Calculated properties

## isolated Cd⁰–Sn⁰ atom pair, lowest electronic state found, relative to the separated-atom limit
scalar-relativistic r2SCAN results
remark: not checked against measurements
interaction energy ΔE_int at 2.4 Å: -0.342 eV
interaction energy ΔE_int at 2.6 Å: -0.713 eV

## isolated Cr⁰–Ta⁰ atom pair, lowest electronic state found, relative to the separated-atom limit
scalar-relativistic r2SCAN results
remark: not checked against measurements; lacks spin-orbit coupling, which matters here
interaction energy ΔE_int at 1.6 Å: 1.554 eV
interaction energy ΔE_int at 1.8 Å: -1.260 eV
interaction energy ΔE_int at 2 Å: -1.768 eV

## isolated F⁰–Cr⁰ atom pair, lowest electronic state found, relative to the separated-atom limit
scalar-relativistic Hartree-Fock results
remark: not checked against measurements
interaction energy ΔE_int at 0.9 Å: 51.87 eV
interaction energy ΔE_int at 1 Å: 33.11 eV
interaction energy ΔE_int at 1.1 Å: 20.01 eV
interaction energy ΔE_int at 1.2 Å: 10.79 eV
interaction energy ΔE_int at 1.3 Å: 4.663 eV
interaction energy ΔE_int at 1.4 Å: 0.811 eV

## isolated Pd⁰–Ba⁰ atom pair, lowest electronic state found, relative to the separated-atom limit
scalar-relativistic CCSD(T) results
remark: not checked against measurements
interaction energy ΔE_int at 0.6 Å: 1956.1 eV
interaction energy ΔE_int at 0.7 Å: 1136.4 eV
interaction energy ΔE_int at 0.9 Å: 443.5 eV
interaction energy ΔE_int at 1 Å: 275.8 eV
interaction energy ΔE_int at 1.1 Å: 171.3 eV
interaction energy ΔE_int at 1.2 Å: 106.9 eV

## isolated Fe⁰–Ag⁰ atom pair, lowest electronic state found, relative to the separated-atom limit
scalar-relativistic Hartree-Fock results
remark: not checked against measurements
interaction energy ΔE_int at 1.3 Å: 41.22 eV
interaction energy ΔE_int at 1.4 Å: 27.08 eV
interaction energy ΔE_int at 1.5 Å: 17.91 eV
interaction energy ΔE_int at 1.6 Å: 11.91 eV
interaction energy ΔE_int at 1.8 Å: 5.269 eV
interaction energy ΔE_int at 2 Å: 2.202 eV

## isolated P⁰–Ca⁰ atom pair, lowest electronic state found, relative to the separated-atom limit
scalar-relativistic CCSD(T) results
remark: not checked against measurements
interaction energy ΔE_int at 1 Å: 82.11 eV
interaction energy ΔE_int at 1.1 Å: 52.66 eV
interaction energy ΔE_int at 1.2 Å: 34.34 eV
interaction energy ΔE_int at 1.3 Å: 22.93 eV
interaction energy ΔE_int at 1.4 Å: 15.70 eV
interaction energy ΔE_int at 1.5 Å: 10.97 eV

## isolated Cu⁰–Ga⁰ atom pair, lowest electronic state found, relative to the separated-atom limit
scalar-relativistic PBE0 results
remark: not checked against measurements
interaction energy ΔE_int at 2 Å: -1.405 eV

## isolated B⁰–Cd⁰ atom pair, lowest electronic state found, relative to the separated-atom limit
scalar-relativistic ωB97M-V results
remark: not checked against measurements
interaction energy ΔE_int at 0.4 Å: 948.2 eV
interaction energy ΔE_int at 0.45 Å: 696.9 eV
interaction energy ΔE_int at 0.5 Å: 526.8 eV
interaction energy ΔE_int at 0.6 Å: 308.0 eV
interaction energy ΔE_int at 0.7 Å: 178.9 eV
interaction energy ΔE_int at 0.8 Å: 106.3 eV

## isolated He⁰–Ca⁰ atom pair, lowest electronic state found, relative to the separated-atom limit
scalar-relativistic PBE0 results
remark: not checked against measurements
interaction energy ΔE_int at 1.2 Å: 8.747 eV
interaction energy ΔE_int at 1.3 Å: 6.045 eV
interaction energy ΔE_int at 1.4 Å: 4.195 eV
interaction energy ΔE_int at 1.5 Å: 2.947 eV
interaction energy ΔE_int at 1.6 Å: 2.113 eV
interaction energy ΔE_int at 1.8 Å: 1.188 eV

## isolated Fe⁰–Pb⁰ atom pair, lowest electronic state found, relative to the separated-atom limit
scalar-relativistic ωB97M-V results
remark: not checked against measurements
interaction energy ΔE_int at 0.35 Å: 7642.0 eV
interaction energy ΔE_int at 0.4 Å: 5217.0 eV
interaction energy ΔE_int at 0.45 Å: 3689.7 eV
interaction energy ΔE_int at 0.5 Å: 2672.3 eV
interaction energy ΔE_int at 0.6 Å: 1436.8 eV
interaction energy ΔE_int at 0.7 Å: 803.5 eV

## isolated Pd⁰–Te⁰ atom pair, lowest electronic state found, relative to the separated-atom limit
scalar-relativistic ωB97M-V results
remark: not checked against measurements
interaction energy ΔE_int at 0.35 Å: 9005.3 eV
interaction energy ΔE_int at 0.4 Å: 6229.0 eV
interaction energy ΔE_int at 0.45 Å: 4511.6 eV
interaction energy ΔE_int at 0.5 Å: 3360.0 eV
interaction energy ΔE_int at 0.6 Å: 1912.5 eV
interaction energy ΔE_int at 0.7 Å: 1102.5 eV

## an isolated pair of neutral Ti and Lu atoms, lowest electronic state found, relative to the separate atoms
scalar-relativistic PBE0 results
remark: not checked against measurements
interaction energy ΔE_int at 0.7 Å: 609.6 eV
interaction energy ΔE_int at 0.8 Å: 354.3 eV
interaction energy ΔE_int at 0.9 Å: 210.2 eV
interaction energy ΔE_int at 1 Å: 128.3 eV
interaction energy ΔE_int at 1.1 Å: 80.11 eV
interaction energy ΔE_int at 1.2 Å: 50.86 eV

## isolated Ne⁰–Tl⁰ atom pair, lowest electronic state found, relative to the separated-atom limit
scalar-relativistic LDA results
remark: not checked against measurements; lacks spin-orbit coupling, which matters here
interaction energy ΔE_int at 2.6 Å: 0.012 eV
interaction energy ΔE_int at 2.8 Å: -0.039 eV
interaction energy ΔE_int at 3 Å: -0.050 eV

## isolated K⁰–Sr⁰ atom pair, lowest electronic state found, relative to the separated-atom limit
scalar-relativistic LDA results
remark: not checked against measurements
interaction energy ΔE_int at 3.25 Å: 0.225 eV
interaction energy ΔE_int at 3.5 Å: -0.039 eV
interaction energy ΔE_int at 3.75 Å: -0.188 eV
interaction energy ΔE_int at 4 Å: -0.257 eV

## an isolated pair of neutral Ar and Sn atoms, lowest electronic state found, relative to the separate atoms
scalar-relativistic CCSD(T) results
remark: not checked against measurements
interaction energy ΔE_int at 0.25 Å: 9403.1 eV
interaction energy ΔE_int at 0.3 Å: 6283.1 eV
interaction energy ΔE_int at 0.35 Å: 4255.8 eV
interaction energy ΔE_int at 0.4 Å: 2989.6 eV
interaction energy ΔE_int at 0.45 Å: 2173.1 eV
interaction energy ΔE_int at 0.5 Å: 1624.6 eV

## an isolated pair of neutral Ne and P atoms, lowest electronic state found, relative to the separate atoms
scalar-relativistic CCSD(T) results
remark: not checked against measurements
interaction energy ΔE_int at 1.4 Å: 7.034 eV
interaction energy ΔE_int at 1.5 Å: 5.347 eV
interaction energy ΔE_int at 1.6 Å: 4.233 eV
interaction energy ΔE_int at 1.8 Å: 2.968 eV
interaction energy ΔE_int at 2 Å: 1.661 eV
interaction energy ΔE_int at 2.2 Å: 0.892 eV

## isolated N⁰–Hf⁰ atom pair, lowest electronic state found, relative to the separated-atom limit
scalar-relativistic ωB97M-V results
remark: not checked against measurements
interaction energy ΔE_int at 0.2 Å: 8008.4 eV
interaction energy ΔE_int at 0.25 Å: 4873.1 eV
interaction energy ΔE_int at 0.3 Å: 3169.2 eV
interaction energy ΔE_int at 0.35 Å: 2129.2 eV
interaction energy ΔE_int at 0.4 Å: 1466.0 eV
interaction energy ΔE_int at 0.45 Å: 1037.2 eV

## isolated Mg⁰–Co⁰ atom pair, lowest electronic state found, relative to the separated-atom limit
scalar-relativistic PBE0 results
remark: not checked against measurements
interaction energy ΔE_int at 1 Å: 52.73 eV
interaction energy ΔE_int at 1.1 Å: 33.17 eV
interaction energy ΔE_int at 1.2 Å: 21.56 eV
interaction energy ΔE_int at 1.3 Å: 14.50 eV
interaction energy ΔE_int at 1.4 Å: 9.936 eV
interaction energy ΔE_int at 1.5 Å: 6.854 eV

## an isolated pair of neutral B and Mn atoms, lowest electronic state found, relative to the separate atoms
scalar-relativistic Hartree-Fock results
remark: not checked against measurements
interaction energy ΔE_int at 0.1 Å: 9067.9 eV
interaction energy ΔE_int at 0.125 Å: 6351.4 eV
interaction energy ΔE_int at 0.15 Å: 4662.8 eV
interaction energy ΔE_int at 0.2 Å: 2712.0 eV
interaction energy ΔE_int at 0.25 Å: 1681.4 eV
interaction energy ΔE_int at 0.3 Å: 1100.1 eV

## isolated Fe⁰–Rb⁰ atom pair, lowest electronic state found, relative to the separated-atom limit
scalar-relativistic r2SCAN results
remark: not checked against measurements
interaction energy ΔE_int at 0.25 Å: 9895.2 eV
interaction energy ΔE_int at 0.3 Å: 6555.2 eV
interaction energy ΔE_int at 0.35 Å: 4367.6 eV
interaction energy ΔE_int at 0.4 Å: 2996.1 eV
interaction energy ΔE_int at 0.45 Å: 2139.7 eV
interaction energy ΔE_int at 0.5 Å: 1572.3 eV

## an isolated pair of neutral Si and Br atoms, lowest electronic state found, relative to the separate atoms
scalar-relativistic MP2 results
remark: not checked against measurements
interaction energy ΔE_int at 0.2 Å: 9277.6 eV
interaction energy ΔE_int at 0.25 Å: 5783.3 eV
interaction energy ΔE_int at 0.3 Å: 3757.1 eV
interaction energy ΔE_int at 0.35 Å: 2554.1 eV
interaction energy ΔE_int at 0.4 Å: 1814.8 eV
interaction energy ΔE_int at 0.45 Å: 1339.6 eV

## an isolated pair of neutral V and Pd atoms, lowest electronic state found, relative to the separate atoms
scalar-relativistic ωB97M-V results
remark: not checked against measurements
interaction energy ΔE_int at 1.2 Å: 42.52 eV
interaction energy ΔE_int at 1.3 Å: 25.40 eV
interaction energy ΔE_int at 1.4 Å: 14.90 eV
interaction energy ΔE_int at 1.5 Å: 8.554 eV
interaction energy ΔE_int at 1.6 Å: 4.745 eV
interaction energy ΔE_int at 1.8 Å: 0.617 eV

## isolated Rh⁰–La⁰ atom pair, lowest electronic state found, relative to the separated-atom limit
scalar-relativistic r2SCAN results
remark: not checked against measurements
interaction energy ΔE_int at 0.35 Å: 9251.7 eV
interaction energy ΔE_int at 0.4 Å: 6414.4 eV
interaction energy ΔE_int at 0.45 Å: 4624.0 eV
interaction energy ΔE_int at 0.5 Å: 3408.6 eV
interaction energy ΔE_int at 0.6 Å: 1902.8 eV
interaction energy ΔE_int at 0.7 Å: 1095.9 eV

## isolated S⁰–La⁰ atom pair, lowest electronic state found, relative to the separated-atom limit
scalar-relativistic ωB97M-V results
remark: not checked against measurements
interaction energy ΔE_int at 2 Å: -4.058 eV
interaction energy ΔE_int at 2.2 Å: -5.691 eV